Calculated properties

[DFT-HSE06] PbSn2ZnSe2S2 in Cm: volume per atom = 27.3 Å^3/atom
[DFT-PBEsol] HfTa2NbC4 in Pmmm, in the unit cell of VTa2NbC4: electron-phonon coupling strength λ = 0.596, average distance an electron travels between collisions at 300 K = 6.254 nm
[DFT (LDA)] RuRhNiAl3 in P4mm: E_f = -0.84 eV per atom
[optB86b-vdW] LuIrCoIn in F-43m: volume per atom = 16.7 Å^3/atom
[DFT-PBEsol] CaScPt2Al in I-4m2: B0 = 104 GPa
[rVV10] Bi2As2STe5 in R3m (remark: without LO-TO splitting): maximum zone-center phonon frequency (no LO-TO splitting) = 203 cm⁻¹
[WC] Cs2PtF4Cl2 in I4/mmm: hole eff. mass (directional harmonic avg.) = 2.062 m_e, second-order elastic constant C44 = 7.15 GPa
[DFT-HSE06] tetragonal manganese mononitride, uniaxial [110] strain of -1.5%: net magnetization = 0.00 μ_B/atom
[DFT-r2SCAN] NaCdAsO4 in I-4, in the unit cell of NaZnAsO4 (remark: without LO-TO splitting): maximum zone-center phonon frequency (no LO-TO splitting) = 821 cm⁻¹
[DFT-PBEsol] Pd2PtSn in P4/mmm, -1.5% (001) biaxial strain (remark: without LO-TO splitting): maximum zone-center phonon frequency (no LO-TO splitting) = 213 cm⁻¹
[MS-B86bl] NbNiIrPt in Pmmm: volume per atom = 14.1 Å^3/atom
[DFT (LDA)] MgCd2HgS4 in Pm, uniaxial [001] strain of +2.4%: volume per atom = 24.2 Å^3/atom